crystal	case	method	remark	result
a Ga vacancy near the interface of Al2O3 on In0.5Ga0.5As(110)	5.0 Å into the In0.5Ga0.5As from interface 1, the upper (110) face of In0.5Ga0.5As against Al2O3, at a site bonded to 4 As	HISS	one site in one model; a metastable level in HSE06; includes a wider rearrangement of the stack; not converged with the cell's size; the same calculation in HSE06 missed its lab check	transition level above valence band of In0.5Ga0.5As (-2/-3) 0.57 eV
V_Ga near the interface of pseudomorphic In0.5Ga0.5As on InP(001)	2.3 Å into the In0.5Ga0.5As from interface 1, site bonded to 4 As	TASK	one site in one model; one charge is only metastable; the defect moves or rebonds away from this site; not converged with the cell's size; the same calculation in HSE06 missed its lab check	transition level above valence band of In0.5Ga0.5As (+3/+1) -0.35 eV; transition level above valence band of In0.5Ga0.5As (+2/+1) -0.65 eV; transition level above valence band of In0.5Ga0.5As (-1/-2) -0.25 eV